Cu2ZnSiTe4 in P1, #1 | PET-MAD-S 1.6 (machine-learned potential) | energy relative to the I-42m order: 6.053 meV/atom
Cu2HgSiS3Se in Cm | r2SCAN | lowest optical phonon at the zone centre (negative if imaginary): 38.49 cm⁻¹
LaTaN2O in Fmmm, #69, -3% axial strain in the [100] direction | r2SCAN | hole mass (harmonic mean over directions): 0.317 m_e | energy relative to the unstrained cell: 14.39 meV/atom | uniaxial stress, positive in tension: -11.74 GPa
ZrMo2Se4Te2 in Cm, #8 | r²SCAN+rVV10 | density of states within about 0.2 eV of the Fermi level: 0.471 states/eV per atom
K2NiF4-type Sr2VO4 | LAK | density of states within about 0.2 eV of the Fermi level: 0.275 states/eV per atom | spin polarisation near the Fermi level: 99.57 % | largest spin moment on one atom: 1.007 μB
COTe in R3m | PBEsol (remark: doubtful: it includes the strain energy of another functional's geometry) | formation energy: 0.03 eV per atom
Ga3N2As in R3, #146, at a pressure of 3 GPa | rSCAN (remark: doubtful: the gap is so narrow that the bands may be crossed or inverted) | calculated band gap: 0.02 eV
Y4PdGa3 in Imm2, #44 | r2SCAN | density: 5.910 g/cm³ | mean distance to the nearest neighbour: 2.847 Å | lattice constant a: 3.951 Å | lattice constant b: 4.363 Å | lattice constant c: 21.88 Å | mean distance from the Pd site to its 9 nearest neighbours: 2.979 Å
TaMoCo3Ni3 in Amm2 | r2SCAN | elastic Debye temperature: 476.9 K
Ba4AsS3 in Pm-3m, #221, +2.4% (111) biaxial strain | PBEsol | calculated band gap: 0.00 eV
Nb4Mo2Co7 in R3m, #160 | PBEsol | volume: 12.9 Å³ per atom
Rb3NbO4 in I-42m, #121 | r2SCAN | elastic Debye temperature: 173.2 K
wolframite indium niobate | HSE06 | electron effective mass: 1.04 electron masses
tetragonal calcium titanate perovskite, -1.5% axial strain in the [110] direction | r2SCAN (remark: without LO-TO splitting) | highest zone-center phonon: 850 cm⁻¹
Pb2CrWO6 in Fm-3m, #225, uniaxial strain ∥ [110]: +1.6%, transverse dimensions constant | r2SCAN | mean distance to the nearest neighbour: 2.137 Å | shortest distance from O to its first shell of neighbours: 1.961 Å | longest distance from O to its first shell of neighbours: 2.010 Å
Y2Cu2S in P-6m2, #187 | PET-OMat-S (machine-learned potential) | lowest optical phonon at the zone centre (negative if imaginary): 70.72 cm⁻¹